Compound  Symmetry  Functional  Energy per atom referenced to the Pmn21 structure [meV per atom]
BeCdO2  Pmc21  DFT-PBEsol  -21.98